Relaxed structures from a DFT study of the O vacancy at the threading screw (c-type) dislocation in ZnO (P63mc)

They can include metastable forms and reference structures, such as a clean host or a free molecule. Learned potentials proposed many of the starting structures, and made any amorphous part.

The defect in the dipole's cell (O335Zn336, charge +1, net moment 0.9 μB), relaxed in r2SCAN:
671
Lattice="17.7143 -19.567 2.6031 20.9673 19.567 -2.603 0 0 10.4225" pbc="T T T"
O 27.645 12.137 -1.493
O 18.03 12.112 -1.369
O 21.224 12.129 -1.252
O 24.437 12.144 -1.295
O 16.41 14.885 -1.317
O 19.597 14.959 -1.123
O 22.823 14.959 -1.089
Zn 14.751 10.228 -1.048
Zn 16.393 7.472 -0.852
Zn 27.694 10.261 -0.917
Zn 26.062 7.47 -0.781
Zn 17.998 10.234 -0.777
Zn 16.362 12.981 -0.812
O 21.187 17.762 -0.808
Zn 19.607 7.436 -0.668
Zn 21.222 10.245 -0.669
Zn 24.451 10.263 -0.716
Zn 26.083 13.054 -0.705
Zn 17.991 4.646 -0.586
Zn 22.843 7.447 -0.643
Zn 19.598 13.046 -0.621
Zn 22.835 13.052 -0.585
Zn 24.469 4.648 -0.541
Zn 21.228 4.651 -0.486
Zn 17.946 15.816 -0.48
Zn 21.206 15.832 -0.377
Zn 19.624 1.873 -0.245
Zn 22.852 1.872 -0.229
O 5.123 4.657 -0.111
Zn 1.87 0.9 0.105
Zn 5.108 0.893 0.097
O 8.302 4.777 0.084
Zn 14.604 -0.892 0.173
Zn 8.309 0.85 0.187
Zn 37.311 0.887 0.158
O 9.767 2.127 0.171
O 34.069 4.673 0.228
Zn 27.578 -0.876 0.272
Zn 34.092 0.799 0.349
O 32.37 1.873 0.26
O 9.995 7.465 0.419
Zn 16.354 -3.666 0.507
Zn 6.726 3.668 0.499
Zn 26.056 -3.68 0.551
O 11.649 4.645 0.602
O 11.601 10.277 0.577
O 30.842 4.691 0.71
O 30.933 -4.676 0.758
Zn 13.135 -3.585 0.849
Zn 11.538 1.543 0.751
O 13.216 7.469 0.79
Zn 30.735 -1.413 0.923
Zn 9.827 3.923 0.924
Zn 8.284 6.581 0.855
O 29.245 7.472 0.915
O 14.806 10.286 0.933
Zn 27.61 -6.568 0.959
Zn 32.538 3.748 0.982
O 8.275 -4.603 1.084
Zn 29.14 -3.908 1.063
O 13.448 1.989 1.076
O 14.839 4.693 1.134
O 16.427 7.471 1.127
O 27.626 10.258 1.063
Zn 11.569 -6.487 1.235
O 9.953 -1.707 1.195
O 29.281 1.894 1.162
O 27.608 4.677 1.193
Zn 11.54 6.523 1.219
O 26.01 7.466 1.196
O 18.014 10.285 1.2
O 16.387 13.123 1.162
O 32.59 -1.984 1.321
O 19.613 7.437 1.311
O 22.824 7.442 1.337
O 21.213 10.271 1.309
O 24.413 10.286 1.262
O 26.027 13.1 1.277
Zn 9.953 -9.305 1.377
Zn 30.849 -6.556 1.361
O 5.088 -4.605 1.404
Zn 31.025 1.123 1.412
O 18.001 4.605 1.395
O 24.446 4.611 1.443
Zn 30.925 6.557 1.354
Zn 13.136 9.337 1.395
O 19.603 13.107 1.357
O 22.808 13.098 1.392
Zn 9.972 -3.682 1.502
O 21.223 4.611 1.496
Zn 29.303 9.348 1.536
O 17.961 15.922 1.496
Zn 8.348 -6.498 1.609
O 6.699 -1.805 1.577
Zn 29.308 3.813 1.577
Zn 14.724 12.142 1.58
O 21.185 15.901 1.6
O 3.475 -1.804 1.747
O 16.365 1.763 1.653
O 19.609 1.797 1.738
O 26.126 1.798 1.656
Zn 13.151 3.823 1.651
Zn 14.754 6.582 1.655
Zn 27.678 6.579 1.709
Zn 16.361 9.347 1.715
Zn 27.658 12.101 1.746
Zn 32.42 -3.857 1.806
O 35.626 -1.793 1.786
O 22.862 1.798 1.753
Zn 26.049 9.34 1.801
Zn 17.972 6.513 1.902
Zn 19.589 9.319 1.897
Zn 22.826 9.324 1.929
Zn 17.961 12.141 1.859
Zn 24.438 12.138 1.937
Zn 16.279 14.962 1.876
Zn 6.751 -3.735 2.001
Zn 16.34 3.716 1.988
Zn 21.212 6.518 2.006
Zn 24.449 6.52 1.95
Zn 21.198 12.125 1.979
O 17.94 -1.001 2.072
O 21.221 -0.99 2.064
O 24.49 -0.997 2.098
O 1.866 0.977 2.089
O 5.126 0.986 2.085
O 37.294 0.969 2.141
Zn 26.088 3.73 2.053
Zn 19.551 14.927 2.113
Zn 22.809 14.921 2.141
Zn 3.494 -3.73 2.178
O 14.573 -1.055 2.208
O 27.7 -0.96 2.249
O 8.353 1.017 2.189
Zn 19.589 3.725 2.171
Zn 22.838 3.723 2.188
Zn 8.254 -0.92 2.271
Zn 11.055 -0.636 2.257
O 34.036 0.916 2.332
Zn 14.643 0.952 2.274
Zn 27.809 0.974 2.262
O 19.581 -14.917 2.442
O 19.592 -3.76 2.353
O 22.853 -3.757 2.378
Zn 5.11 -0.955 2.442
Zn 17.973 0.939 2.442
Zn 24.498 0.942 2.442
Zn 21.149 17.702 2.406
O 16.32 -14.923 2.548
O 21.218 -6.532 2.545
O 16.334 -3.759 2.486
O 26.116 -3.729 2.542
Zn 33.879 -1.096 2.505
Zn 1.861 -0.954 2.502
Zn 37.269 -0.975 2.525
Zn 21.227 0.94 2.474
O 6.749 3.759 2.49
O 17.965 -12.136 2.629
O 21.212 -12.12 2.597
O 19.594 -9.33 2.631
O 17.975 -6.535 2.597
O 30.708 -0.322 2.579
O 24.432 -12.067 2.72
O 16.359 -9.341 2.747
O 22.831 -9.304 2.667
O 24.477 -6.523 2.652
O 11.546 1.123 2.697
O 14.729 -12.112 2.816
O 14.734 -6.572 2.805
O 13.085 -3.798 2.837
Zn 16.304 -1.811 2.838
Zn 19.582 -1.837 2.784
Zn 22.843 -1.832 2.807
Zn 3.498 1.828 2.811
O 8.351 6.572 2.831
O 26.091 -9.301 2.864
O 27.715 -6.476 2.939
Zn 6.716 1.828 2.912
O 9.951 3.852 2.876
Zn 17.979 -15.887 3.025
Zn 21.209 -15.886 2.995
O 13.114 -9.312 3.012
Zn 21.215 -4.628 3.05
O 29.344 -3.63 3
Zn 26.086 -1.799 2.952
Zn 35.73 1.773 2.976
O 32.426 3.704 2.973
O 9.996 9.325 3.02
O 11.493 -12.1 3.135
Zn 17.985 -4.626 3.107
Zn 24.456 -4.616 3.138
Zn 5.102 4.638 3.109
Zn 14.76 -15.909 3.207
Zn 19.603 -13.084 3.182
Zn 22.82 -13.077 3.227
Zn 19.607 -7.446 3.217
Zn 22.827 -7.423 3.248
O 11.496 -6.501 3.216
Zn 29.326 -1.641 3.215
Zn 9.819 1.922 3.219
O 11.602 6.496 3.201
Zn 16.378 -13.085 3.289
Zn 18.002 -10.276 3.295
Zn 21.215 -10.26 3.258
Zn 16.402 -7.46 3.34
O 30.922 -6.454 3.345
Zn 14.783 -4.67 3.305
O 30.854 6.495 3.338
Zn 24.42 -10.216 3.382
O 9.889 -9.299 3.357
Zn 26.047 -7.419 3.443
Zn 13.199 -1.933 3.397
Zn 32.756 1.857 3.39
Zn 34.149 4.644 3.434
Zn 8.255 4.686 3.389
O 13.207 9.293 3.374
Zn 13.171 -13.042 3.549
Zn 14.781 -10.249 3.483
Zn 27.655 -4.573 3.46
O 9.763 -3.832 3.472
O 29.25 9.321 3.517
Zn 27.646 -10.235 3.646
Zn 13.174 -7.437 3.638
O 8.247 -6.539 3.59
O 13.147 3.585 3.619
O 29.199 3.777 3.587
O 14.792 6.456 3.629
Zn 9.928 7.452 3.636
O 14.817 12.11 3.556
O 27.623 6.562 3.691
O 16.41 9.284 3.692
O 27.628 12.118 3.725
Zn 11.563 -10.235 3.792
Zn 29.246 -7.42 3.772
Zn 11.545 -4.61 3.807
O 32.456 -3.534 3.785
O 26.022 9.332 3.78
Zn 11.543 10.265 3.809
O 18.022 12.111 3.835
Zn 11.479 4.639 3.855
Zn 30.942 4.642 3.945
O 18.007 6.458 3.88
O 24.437 6.465 3.932
O 19.621 9.285 3.875
O 22.83 9.299 3.909
O 24.433 12.15 3.916
O 16.427 14.944 3.851
Zn 9.952 -7.436 4.005
Zn 30.792 -4.604 3.977
O 6.667 -3.643 3.991
O 11.346 -1.385 3.962
O 16.381 3.64 3.966
O 26.067 3.626 4.05
O 21.225 6.471 3.984
Zn 13.125 7.437 4.037
O 21.223 12.124 3.959
O 19.605 3.666 4.148
Zn 29.317 7.468 4.14
O 19.606 14.949 4.095
O 22.83 14.961 4.121
O 3.444 -3.667 4.158
O 22.834 3.66 4.167
Zn 14.749 10.237 4.164
Zn 9.55 -2.135 4.344
O 8.165 -0.791 4.252
O 14.629 0.834 4.275
O 27.626 0.766 4.304
Zn 12.795 1.724 4.331
Zn 14.697 4.605 4.326
Zn 27.685 10.243 4.304
Zn 8.267 -4.751 4.366
O 5.035 -0.875 4.422
O 24.425 0.844 4.428
O 17.953 0.881 4.419
Zn 27.617 4.783 4.421
Zn 16.353 7.425 4.354
Zn 26.037 7.492 4.437
Zn 17.979 10.229 4.423
Zn 16.365 13.033 4.36
O 21.206 17.764 4.389
O 1.807 -0.888 4.481
O 33.816 -0.9 4.487
O 37.211 -0.888 4.504
O 21.207 0.879 4.453
Zn 28.781 2.217 4.495
Zn 19.589 7.429 4.537
Zn 21.212 10.239 4.54
Zn 24.439 10.272 4.496
Zn 26.078 13.063 4.507
Zn 5.088 -4.642 4.63
Zn 17.949 4.63 4.627
Zn 22.833 7.442 4.566
Zn 19.593 13.036 4.587
Zn 22.829 13.054 4.625
Zn 21.211 4.643 4.723
Zn 24.457 4.638 4.669
Zn 17.966 15.82 4.73
O 16.367 -1.882 4.827
O 19.622 -1.882 4.767
O 22.906 -1.884 4.791
Zn 32.028 -1.85 4.797
Zn 16.258 1.848 4.784
O 3.49 1.872 4.793
Zn 21.214 15.836 4.825
Zn 6.66 -1.865 4.898
O 26.262 -1.856 4.944
Zn 35.539 -1.862 4.925
Zn 26.025 1.818 4.899
O 6.798 1.863 4.896
O 17.955 -15.823 5.007
O 21.212 -15.816 4.976
O 21.246 -4.652 5.031
Zn 3.441 -1.871 4.982
O 35.559 1.834 4.963
Zn 19.57 1.863 4.955
Zn 22.822 1.856 4.975
O 17.981 -4.656 5.087
O 24.536 -4.637 5.125
O 10.127 1.882 5.149
O 5.141 4.643 5.092
O 14.697 -15.858 5.192
O 19.596 -13.04 5.161
O 22.841 -13.022 5.209
O 21.227 -10.234 5.238
O 19.608 -7.447 5.197
O 22.867 -7.424 5.229
O 29.824 -1.77 5.17
O 16.339 -13.052 5.271
O 17.986 -10.265 5.274
O 16.385 -7.493 5.318
O 14.797 -4.772 5.285
Zn 18 -0.899 5.292
Zn 21.253 -0.916 5.288
Zn 24.538 -0.926 5.329
Zn 1.86 0.903 5.318
Zn 5.131 0.896 5.314
O 32.316 1.909 5.282
Zn 17.972 -17.746 5.445
O 24.471 -10.207 5.359
O 26.131 -7.415 5.421
O 27.843 -4.584 5.436
O 13.331 -2.12 5.372
Zn 14.795 -0.851 5.39
Zn 27.963 -0.945 5.423
Zn 8.476 0.889 5.394
Zn 37.272 0.881 5.384
O 8.401 4.651 5.359
O 34.054 4.671 5.415
O 13.104 -13.044 5.53
O 14.728 -10.25 5.464
O 13.103 -7.455 5.622
Zn 19.617 -3.686 5.585
Zn 22.865 -3.694 5.602
Zn 34.002 0.783 5.55
O 10.004 7.443 5.616
Zn 19.595 -14.941 5.672
O 29.35 -7.444 5.749
Zn 16.378 -3.668 5.699
Zn 6.737 3.664 5.729
Zn 16.367 -14.953 5.775
Zn 21.208 -12.115 5.828
O 11.497 -10.257 5.774
Zn 18.003 -6.486 5.824
Zn 21.224 -6.483 5.778
O 11.447 -4.635 5.805
Zn 26.118 -3.669 5.774
O 11.633 4.638 5.827
O 11.599 10.244 5.787
Zn 17.993 -12.142 5.862
Zn 19.606 -9.304 5.862
Zn 22.82 -9.28 5.902
Zn 24.461 -6.47 5.885
O 30.801 4.628 5.936
Zn 14.782 -12.123 6.045
Zn 24.406 -12.082 5.963
Zn 16.403 -9.339 5.984
O 9.88 -7.451 5.989
O 31.011 -4.634 5.961
Zn 11.556 -1.536 5.953
Zn 8.331 6.493 6.048
O 13.203 7.436 6.013
Zn 26.054 -9.279 6.089
Zn 14.819 -6.574 6.057
Zn 27.695 -6.444 6.142
Zn 13.271 -3.915 6.124
Zn 9.954 3.586 6.067
O 29.238 7.472 6.121
O 14.808 10.245 6.142
Zn 13.171 -9.318 6.244
Zn 29.38 -3.522 6.152
Zn 32.558 3.774 6.233
O 8.254 -4.683 6.342
O 9.644 -1.983 6.286
Zn 30.786 1.562 6.293
O 14.814 4.606 6.299
O 16.411 7.43 6.33
O 27.646 10.292 6.283
O 16.446 13.007 6.339
Zn 11.568 -12.118 6.372
Zn 11.559 -6.511 6.42
O 13.139 1.709 6.403
O 28.962 2.002 6.397
O 27.574 4.716 6.395
O 26.008 7.489 6.413
O 18.028 10.23 6.4
Zn 11.522 6.49 6.454
Zn 30.912 6.536 6.548
O 19.619 7.422 6.517
O 22.828 7.441 6.546
O 21.225 10.262 6.519
O 24.423 10.294 6.474
O 26.05 13.113 6.487
Zn 9.959 -9.315 6.588
Zn 30.86 -6.494 6.592
O 5.088 -4.596 6.61
O 17.998 4.607 6.61
O 24.441 4.612 6.648
Zn 13.137 9.307 6.603
O 19.625 13.08 6.568
O 22.829 13.095 6.603
Zn 13.118 3.686 6.714
O 21.225 4.609 6.703
Zn 29.31 9.35 6.749
O 18.018 15.899 6.717
O 32.494 -1.74 6.761
O 16.39 1.804 6.782
Zn 14.741 6.501 6.828
Zn 14.748 12.102 6.772
O 21.23 15.894 6.805
Zn 8.337 -6.57 6.857
Zn 9.944 -3.815 6.857
O 6.727 -1.76 6.872
O 35.703 -1.803 6.916
O 19.607 1.801 6.938
O 26.06 1.767 6.881
Zn 29.243 3.906 6.946
Zn 16.363 9.307 6.915
Zn 32.465 -3.754 6.965
O 3.483 -1.797 6.964
O 22.846 1.796 6.958
Zn 27.667 6.611 6.951
Zn 26.066 9.367 7.017
Zn 17.973 6.513 7.11
Zn 19.61 9.297 7.109
Zn 22.841 9.322 7.139
Zn 18.011 12.068 7.074
Zn 24.465 12.147 7.148
Zn 16.44 14.779 7.132
Zn 6.751 -3.712 7.201
Zn 16.337 3.734 7.209
Zn 21.22 6.513 7.216
Zn 24.453 6.521 7.161
Zn 21.228 12.113 7.191
O 17.978 -0.993 7.281
O 21.249 -0.992 7.272
O 24.537 -1.007 7.312
O 1.864 0.984 7.301
O 5.148 0.999 7.298
Zn 26.075 3.716 7.257
Zn 19.617 14.896 7.319
O 17.91 -17.702 7.429
Zn 3.498 -3.725 7.394
O 27.933 -1.099 7.435
O 14.75 -1.019 7.391
O 37.263 0.982 7.366
O 8.515 1.053 7.43
Zn 19.591 3.726 7.374
Zn 22.837 3.722 7.398
Zn 22.853 14.917 7.352
Zn 8.452 -0.953 7.492
Zn 12.031 0.644 7.464
Zn 14.834 0.92 7.476
Zn 27.667 0.869 7.537
O 33.962 1.031 7.527
O 19.61 -3.76 7.566
O 22.87 -3.769 7.582
Zn 17.977 0.949 7.638
Zn 21.248 17.683 7.634
O 19.58 -14.925 7.653
O 16.353 -3.761 7.689
O 26.13 -3.776 7.75
Zn 37.316 -0.963 7.735
Zn 1.871 -0.948 7.713
Zn 5.12 -0.941 7.666
Zn 34.175 -0.941 7.68
Zn 31.369 -0.588 7.704
Zn 21.214 0.938 7.684
Zn 24.444 0.928 7.69
O 6.759 3.756 7.708
O 16.307 -14.935 7.757
O 17.963 -12.144 7.842
O 21.219 -12.133 7.808
O 19.596 -9.339 7.842
O 17.98 -6.544 7.805
O 21.224 -6.542 7.756
O 24.464 -12.122 7.939
O 22.84 -9.327 7.879
O 24.475 -6.538 7.862
O 11.554 -1.122 7.898
O 14.726 -12.116 8.023
O 16.36 -9.346 7.961
O 14.751 -6.569 8.033
Zn 19.613 -1.836 7.998
Zn 22.87 -1.846 8.007
Zn 3.509 1.833 8.013
O 8.36 6.569 8.024
O 26.086 -9.334 8.066
O 27.713 -6.556 8.116
O 13.149 -3.851 8.076
O 29.38 -3.776 8.14
Zn 16.388 -1.83 8.111
Zn 26.152 -1.838 8.086
Zn 6.787 1.81 8.061
O 10.007 3.796 8.056
Zn 17.972 -15.89 8.234
Zn 21.216 -15.887 8.204
O 13.11 -9.316 8.223
O 30.821 1.177 8.191
Zn 35.685 1.821 8.186
O 32.477 3.777 8.207
O 9.98 9.307 8.232
Zn 18.005 -4.636 8.307
Zn 21.231 -4.636 8.261
Zn 5.111 4.624 8.331
Zn 14.743 -15.923 8.404
Zn 19.604 -13.09 8.394
Zn 22.826 -13.092 8.441
O 11.485 -12.112 8.352
Zn 19.612 -7.453 8.427
O 11.496 -6.49 8.403
Zn 24.463 -4.632 8.364
Zn 13.281 -1.919 8.417
O 11.597 6.501 8.436
Zn 16.374 -13.094 8.501
Zn 18.004 -10.284 8.509
Zn 21.217 -10.271 8.469
Zn 22.829 -7.443 8.458
Zn 8.31 4.67 8.526
O 30.85 6.511 8.527
Zn 24.428 -10.26 8.585
O 9.892 -9.285 8.569
Zn 16.416 -7.47 8.565
Zn 26.042 -7.453 8.64
O 30.924 -6.514 8.572
Zn 14.846 -4.68 8.59
Zn 27.676 -4.662 8.61
Zn 9.892 1.934 8.616
O 13.205 9.299 8.584
Zn 14.779 -10.254 8.696
Zn 29.252 -1.942 8.743
Zn 32.582 1.896 8.696
O 13.323 3.83 8.685
Zn 34.182 4.672 8.672
O 29.25 9.317 8.727
Zn 13.173 -13.046 8.765
Zn 13.173 -7.438 8.839
O 8.303 -6.45 8.833
O 9.95 -3.579 8.827
O 14.84 6.54 8.809
O 14.82 12.098 8.756
Zn 27.642 -10.263 8.852
O 32.63 -3.851 8.915
O 29.239 3.694 8.893
O 27.642 6.508 8.924
Zn 9.92 7.438 8.858
O 16.427 9.314 8.896
Zn 11.56 -10.24 9.007
Zn 29.242 -7.455 8.988
Zn 11.544 4.614 9.026
O 26.036 9.322 8.993
Zn 11.529 10.233 9.019
Zn 11.619 -4.63 9.059
O 18.023 6.471 9.093
O 24.441 6.473 9.14
O 19.632 9.289 9.089
O 22.835 9.303 9.119
Zn 9.972 -7.425 9.238
Zn 30.846 -4.652 9.192
O 6.712 -3.638 9.18
O 11.739 1.373 9.177
O 16.415 3.642 9.199
O 26.055 3.647 9.238
Zn 30.949 4.665 9.153
O 21.235 6.476 9.195
Zn 13.138 7.44 9.229
O 3.486 -3.669 9.373
O 31.063 -1.308 9.394
O 19.63 3.668 9.354
O 22.844 3.668 9.377
Zn 29.315 7.462 9.357
Zn 8.401 -4.597 9.534
Zn 10.315 -1.719 9.545
O 8.471 -0.836 9.493
O 14.913 0.788 9.458
O 27.696 0.793 9.527
Zn 29.364 1.838 9.544
Zn 6.739 -7.414 9.555
O 5.141 -0.885 9.644
O 34.209 -0.836 9.645
O 18.037 0.871 9.618
Zn 13.532 2.134 9.553
Zn 27.674 4.682 9.638
Zn 14.818 4.752 9.581
O 1.883 -0.893 9.693
O 37.34 -0.891 9.714
O 21.243 0.881 9.664
O 24.471 0.877 9.667
Zn 5.146 -4.627 9.843
Zn 32.8 -2.166 9.805
O 19.574 -1.883 9.98
O 22.83 -1.892 9.988
Zn 6.842 -1.847 10.002
O 3.486 1.878 9.996
O 16.28 -1.868 10.096
O 26.057 -1.904 10.066
O 6.735 1.88 10.051
Zn 16.419 1.865 10.102
Zn 26.116 1.866 10.089
O 17.958 -15.816 10.214
O 21.215 -15.811 10.183
O 21.211 -4.656 10.241
Zn 3.528 -1.87 10.187
Zn 35.759 -1.916 10.24
O 35.625 1.866 10.172
O 24.47 -4.66 10.343
O 17.944 -4.65 10.291
O 12.951 -1.886 10.347
O 14.71 -15.82 10.385
O 19.589 -13.036 10.372
O 22.832 -13.038 10.42
O 21.211 -10.24 10.448
O 19.584 -7.444 10.408
O 22.835 -7.44 10.437
O 16.341 -13.039 10.48
O 17.969 -10.247 10.487
O 16.342 -7.447 10.541
Zn 17.947 -0.9 10.51
Zn 21.202 -0.911 10.502
Zn 24.43 -0.909 10.534
Zn 17.963 -17.738 10.648
O 24.444 -10.237 10.563
O 26.062 -7.486 10.62
O 27.654 -4.77 10.59
O 14.686 -4.653 10.56
O 13.114 -13.019 10.742
O 14.725 -10.233 10.675
O 29.05 -2.139 10.685
O 13.087 -7.443 10.819
Zn 19.588 -3.687 10.794
Zn 22.824 -3.691 10.819
Zn 19.599 -14.939 10.883
Zn 16.378 -14.939 10.987
Zn 21.206 -12.121 11.04
O 11.494 -10.244 10.985
O 29.312 -7.475 10.972
Zn 17.985 -6.477 11.041
Zn 21.204 -6.486 10.989
O 11.454 -4.637 11.032
Zn 17.992 -12.126 11.072
Zn 19.597 -9.301 11.074
Zn 22.809 -9.293 11.11
Zn 24.43 -6.49 11.091
Zn 24.407 -12.111 11.163
Zn 16.388 -9.303 11.193
O 9.888 -7.436 11.214
Zn 14.79 -12.103 11.259
Zn 26.022 -9.332 11.305
Zn 14.763 -6.492 11.252
Zn 13.167 -9.299 11.454
Zn 11.564 -12.109 11.576
O 17.941 -17.69 12.63
